First-principles data

crystal	case	functional	remark	result
monoclinic HfO2	vacancy-yttrium pair (VO–YHf), ground-state structure at each charge state q	DFT-HSE06	not checked against measurements	relaxation volume (charge +1, Fermi level at the valence band top) 4.9 Å³; relaxation volume (charge +1, Fermi level at the conduction band bottom) 5.0 Å³; slope of the formation energy with tensile biaxial strain in the (001) plane (charge +1, Fermi level at the valence band top) -58 meV/%; slope of the formation energy with tensile strain under uniaxial stress along [100] (charge +1, Fermi level at the valence band top) -4 meV/%
4H-SiC	phosphorus-arsenic pair (PSi–AsSi), ground-state structure at each charge state q	DFT-HSE06	not checked against measurements	relaxation volume (charge 0) 5.4 Å³; slope of the formation energy with tensile biaxial strain in the (001) plane (charge 0) -154 meV/%; slope of the formation energy with tensile strain under uniaxial stress along [100] (charge 0, minimum over orientations) -94 meV/%; slope of the formation energy with tensile strain under uniaxial stress along [100] (charge 0, maximum over orientations) 5 meV/%